{"compound": "(100) BaSSe₂ surface", "space_group": "P-42₁m, #113", "system": "14.1 Å slab", "method": "HSE03", "EA [eV]": 3.76}
{"compound": "(100) ordered Ga₀.₈Al₀.₂As surface", "space_group": "Imm2, #44", "system": "4.0 Å slab", "method": "DFT-PBEsol", "EA [eV]": 3.71}